Simulation summary

compound  symmetry  theory  result
NiCo2AsO6  R3  r2SCAN+U  pressure coefficient of the band gap dE_g/dP 1.4 meV/GPa; calculated volume deformation potential of the band gap a_V -0.28 eV; calculated direct-gap volume deformation potential a_V -0.32 eV; d ln M/d ln V 0.64; bulk modulus B 204 GPa
C12H12N2Te2  P-1  r2SCAN+rVV10  pressure coefficient of the band gap dE_g/dP -143 meV/GPa; calculated volume deformation potential of the band gap a_V 1.52 eV; calculated direct-gap volume deformation potential a_V 1.37 eV; bulk modulus B 10.6 GPa
C3 Mn1 N3 Na1  R-3  r²SCAN  pressure coefficient of the band gap dE_g/dP -78.2 meV/GPa; calculated volume deformation potential of the band gap a_V 2.69 eV; calculated direct-gap volume deformation potential a_V 1.73 eV; d ln M/d ln V 0.20; bulk modulus B 34.3 GPa
potassium gold(III) chloride  P21/c  r2SCAN+rVV10  pressure coefficient of the band gap dE_g/dP -89.3 meV/GPa; calculated volume deformation potential of the band gap a_V 1.43 eV; calculated direct-gap volume deformation potential a_V 1.43 eV; bulk modulus B 16.0 GPa
In2 S2 Se2 Zn1  P1  r2SCAN+rVV10  pressure coefficient of the band gap dE_g/dP 26.5 meV/GPa; calculated volume deformation potential of the band gap a_V -1.06 eV; calculated direct-gap volume deformation potential a_V -1.06 eV; bulk modulus B 39.9 GPa
lithium magnesium alanate  P21/c  r²SCAN  pressure coefficient of the band gap dE_g/dP -140 meV/GPa; calculated volume deformation potential of the band gap a_V 1.51 eV; calculated direct-gap volume deformation potential a_V 1.74 eV; bulk modulus B 10.8 GPa
trirutile nickel tantalate  -  r2SCAN+U  pressure coefficient of the band gap dE_g/dP 16.2 meV/GPa; calculated volume deformation potential of the band gap a_V -3.38 eV; calculated direct-gap volume deformation potential a_V -4.19 eV; d ln M/d ln V 0.06; bulk modulus B 209 GPa
PNF2  Cmc21  r2SCAN+rVV10  pressure coefficient of the band gap dE_g/dP 117 meV/GPa; calculated volume deformation potential of the band gap a_V -1.86 eV; calculated direct-gap volume deformation potential a_V -1.89 eV; bulk modulus B 15.8 GPa
Ba2 Cu2 S5 Th1  C2/m  r²SCAN  pressure coefficient of the band gap dE_g/dP -61.2 meV/GPa; calculated volume deformation potential of the band gap a_V 3.19 eV; calculated direct-gap volume deformation potential a_V 2.68 eV; bulk modulus B 52.1 GPa
C4H12O3P2  C2/c  r2SCAN+rVV10  pressure coefficient of the band gap dE_g/dP 170 meV/GPa; calculated volume deformation potential of the band gap a_V -2.02 eV; calculated direct-gap volume deformation potential a_V -2.02 eV; bulk modulus B 11.9 GPa
AgMg2InS4  Cm  r²SCAN  pressure coefficient of the band gap dE_g/dP 43.1 meV/GPa; calculated volume deformation potential of the band gap a_V -2.38 eV; calculated direct-gap volume deformation potential a_V -2.42 eV; bulk modulus B 55.1 GPa
O7 P2 Sb1  P21/c  r²SCAN  pressure coefficient of the band gap dE_g/dP 79.8 meV/GPa; calculated volume deformation potential of the band gap a_V -3.79 eV; calculated direct-gap volume deformation potential a_V -4.32 eV; bulk modulus B 47.5 GPa
BaPdTe  P-6m2  r2SCAN+rVV10  pressure coefficient of the band gap dE_g/dP 18.7 meV/GPa; calculated volume deformation potential of the band gap a_V -1.03 eV; calculated direct-gap volume deformation potential a_V -1.08 eV; bulk modulus B 55.3 GPa
KNaLaTaO5  P4/nmm  r²SCAN  pressure coefficient of the band gap dE_g/dP 4.0 meV/GPa; calculated volume deformation potential of the band gap a_V -0.31 eV; calculated direct-gap volume deformation potential a_V -1.02 eV; bulk modulus B 78.1 GPa
NaAl(CO3)(OH)2  Imma  r²SCAN  pressure coefficient of the band gap dE_g/dP 112 meV/GPa; calculated volume deformation potential of the band gap a_V -6.51 eV; bulk modulus B 58.3 GPa
F4 K2 Mn1 O3 P1  P21/c  r2SCAN+U  pressure coefficient of the band gap dE_g/dP -39.7 meV/GPa; calculated volume deformation potential of the band gap a_V 1.27 eV; calculated direct-gap volume deformation potential a_V 1.28 eV; d ln M/d ln V 0.07; bulk modulus B 32.1 GPa
Ag2 S4 Si1 Sr1  I222  r²SCAN  pressure coefficient of the band gap dE_g/dP -12.1 meV/GPa; calculated volume deformation potential of the band gap a_V 0.59 eV; calculated direct-gap volume deformation potential a_V 1.71 eV; bulk modulus B 48.7 GPa
Ag1 As1 P2 Se6  R-3  r2SCAN+rVV10  pressure coefficient of the band gap dE_g/dP -115 meV/GPa; calculated volume deformation potential of the band gap a_V 2.52 eV; calculated direct-gap volume deformation potential a_V 2.33 eV; bulk modulus B 21.9 GPa
copper(II) hexafluorozirconate  P-1  r²SCAN  pressure coefficient of the band gap dE_g/dP -33.3 meV/GPa; calculated volume deformation potential of the band gap a_V 0.32 eV; calculated direct-gap volume deformation potential a_V 0.35 eV; d ln M/d ln V -0.02; bulk modulus B 9.5 GPa
Br4 Ca1 Tl2  Pbam  r2SCAN+rVV10  pressure coefficient of the band gap dE_g/dP -194 meV/GPa; calculated volume deformation potential of the band gap a_V 3.90 eV; calculated direct-gap volume deformation potential a_V 3.90 eV; bulk modulus B 20.2 GPa
F10 Sr3 Zr1  Cmcm  r²SCAN  pressure coefficient of the band gap dE_g/dP 2.8 meV/GPa; calculated volume deformation potential of the band gap a_V -0.21 eV; calculated direct-gap volume deformation potential a_V -0.21 eV; bulk modulus B 76.0 GPa
C3H6ClNO  P21/c  r2SCAN+rVV10  pressure coefficient of the band gap dE_g/dP -43.1 meV/GPa; calculated volume deformation potential of the band gap a_V 0.63 eV; calculated direct-gap volume deformation potential a_V 0.45 eV; bulk modulus B 14.6 GPa
Fe2V3Sb(PO4)6  P1  r2SCAN+U  pressure coefficient of the band gap dE_g/dP 0.7 meV/GPa; calculated volume deformation potential of the band gap a_V -0.10 eV; calculated direct-gap volume deformation potential a_V -0.10 eV; d ln M/d ln V 0.07; bulk modulus B 140 GPa
Ga1 Ir1 S3  P21/m  r2SCAN+rVV10  pressure coefficient of the band gap dE_g/dP -23.7 meV/GPa; calculated volume deformation potential of the band gap a_V 0.81 eV; calculated direct-gap volume deformation potential a_V -0.07 eV; bulk modulus B 34.3 GPa